Simulation summary

a-InGaZnO (In:Ga:Zn = 1:4:1), O atom (bonded to 3 Ga at 1.86 to 1.92 Å), defect-free, quenched sample 2 by HSE06 on r2SCAN geometries (remark: such values missed their lab check; a learned potential made the glass) => quadrupole coupling C_Q of ¹⁷O 5.73 MHz
amorphous SiO2 with 4.1 Si-CH3 per nm², etch step (*O)3Si(CH3) + HF(g) + H2O(g) → (*O)2SiF(CH3) + *OH + H2O(g) (HF breaking the Si-O back bond, with H2O as the proton's relay), at the Si that starts bonded to O at 1.62, O at 1.64, O at 1.67 and C at 1.85 Å, whose 1.62 Å bond breaks, 1.45 nm² cell by HSE06-D3(BJ)//r2SCAN+rVV10 (remark: not checked against measurements; a better way to the gas may need less; may include the release of crowding strain; one patch of a glass that a learned potential made; one site of one small amorphous model) => desorption energy of the gaseous product 0.51 eV
zinc-blende-type GaN alloyed with Lu at a cation fraction of 50%, stress-free, one quasi-random Ga24Lu24N48 cell by r2SCAN+rVV10 (remark: the same calculation in HSE06 missed its lab check) => theoretical band gap (counting any defect levels) 2.31 eV
wurtzite AlN with Zn on 8.33% of the cation sites and Ti on 8.33% of the cation sites, (0001) film at +2% biaxial strain, one quasi-random Al40Zn4Ti4N48 cell by r2SCAN+rVV10 => effective coordination number of N 3.9, mean bond length of N 1.917 Å
monoclinic hafnia, F_O–Fᵢ complex, charge -1, spin 1/2, on the O site with 3 Hf at a mean 2.08 Å, about C1 symmetry, nucleus: Hf with 7 O at 2.05 to 2.26 Å, 3.42 Å from the atom with the most spin by HSE (remark: hardly checked against measurements for such a metal; the orbital term is left out, and may be large; the isotropic part lacks core polarization) => isotropic ¹⁷⁷Hf hyperfine coupling a 22.0 MHz, axial ¹⁷⁷Hf hyperfine coupling b (A∥ = a + 2b) -0.56 MHz
C segregant at the N-terminated Cu(111)/TiN(111) coincidence interface, one solute atom per 0.66 nm², matched at 4:3 surface cells, rotated by 30°, TiN strained by -2.4% and -2.4% by RPBE (remark: the same calculation in r2SCAN missed its lab check; an idealized interface, with no sites tried inside the TiN) => Rice-Wang change in the work of separation per solute atom (negative if embrittling) (solute on the Cu fracture surface) 0.07 eV
gas-phase dissociative ionization e⁻ + SbH2(vinyl) → SbH(vinyl)⁺ + H + 2 e⁻ by CCSD(T)//ωB97X-D3(BJ) (remark: not checked against measurements) => thermochemical threshold energy at 0 K 10.50 eV
Sc at the Σ11 [11̄0] symmetric tilt grain boundary with (113) boundary plane in fcc Cu, substituting for Cu, 3.14 solute atoms per nm² by r²SCAN => shortest Sc-Cu distance 2.59 Å, Bader charge of the Sc solute 1.55 e, expansion normal to the boundary, relative to the clean one 0.20 Å
amorphous TiO2 with 4.1 OH per nm², reaction O-H* + Ru(tmm)(CO)3 → O-Ru(CO)3(tmm·H)* (Ru(tmm)(CO)3 = tricarbonyl(trimethylenemethane)ruthenium) at a full inhibitor layer of aniline (bound by aniline + OH* → C6H6N* + H2O; 2.7 per nm²), 1.46 nm² cell, gas at 10 Pa by transition-state theory on optB88-vdW//r2SCAN+rVV10 (remark: not checked against measurements; an unconfirmed saddle; one patch of a glass that a learned potential made; other bonds change too; with estimated vibrations) => log10 of the net rate per site in s⁻¹, ignoring competing reactions (150 °C) -5.9, log10 of the net rate per site in s⁻¹, ignoring competing reactions (250 °C) -5.0, log10 of the net rate per site in s⁻¹, ignoring competing reactions (350 °C) -4.4
gaseous BF3(py), name: trifluoro(pyridine)boron by ωB97M-V//ωB97X-D3(BJ) => C 2p share of the orbital emptied by vertical ionization 97 %, root-mean-square radius of the orbital emptied by vertical ionization 1.7 Å
gas-phase reaction Ga(MeCp)3 → Ga(MeCp)2 + MeCp by ωB97M-V//PBE0-D3(BJ) (remark: not checked against measurements) => bond dissociation enthalpy at 298 K 237.7 kJ/mol, Gibbs energy of reaction at 298 K and 1 bar 175 kJ/mol, Gibbs energy of reaction at 500 K and 1 bar 130 kJ/mol, Gibbs energy of reaction at 700 K and 1 bar 84 kJ/mol
gas-phase ligand-exchange reaction Ti(CH₃)Cl₃ + BH₃ → TiHCl₃ + BH₂CH₃ by ωB97M-V//ωB97X-D3(BJ) (remark: not checked against measurements) => reaction enthalpy at 298 K 1.5 kJ/mol, Gibbs energy of reaction at 100 °C and 1 bar -6.6 kJ/mol, Gibbs energy of reaction at 200 °C and 1 bar -8.6 kJ/mol, Gibbs energy of reaction at 300 °C and 1 bar -10.5 kJ/mol, Gibbs energy of reaction at 400 °C and 1 bar -12.4 kJ/mol